Calculated properties

an isolated pair of neutral S and Hg atoms, lowest electronic state found, relative to the separate atoms by scalar-relativistic r²SCAN (remark: not checked against measurements) -> E_int at R = 2.2 Å -0.529 eV, E_int at R = 2.4 Å -0.603 eV